First-principles data

At the rev-vdW-DF2 level, Mo(CO) on N-precovered Mo(321) (10.8 N/nm²) (1.11 nm² cell) (remark: the surface itself rearranges; the layer has a lower arrangement that the search missed; the search may have missed a lower arrangement of the layer) shows a shortest Mo(adsorbate)–Mo(surface) bond length of 2.69 Å, a Mo-C bond length of the adsorbed species of 2.04 Å and a C-O bond length of the adsorbed species of 1.16 Å.

According to rev-vdW-DF2, Mo(HCl)(NH) adsorbed on Mo/N-terminated β-Mo2N(001) (remark: some starts fell apart, so it may be short-lived) has a shortest Mo(adsorbate)–Mo(surface) bond length of 2.39 Å, a d$_{min}$(N–Mo), adsorbate N to surface Mo of 2.15 Å, a Mo-Cl bond length of the adsorbed species of 2.50 Å, a Cl-H bond length of the adsorbed species of 1.32 Å, a Mo-N bond length of the adsorbed species of 1.93 Å and a N-H bond length of the adsorbed species of 1.02 Å.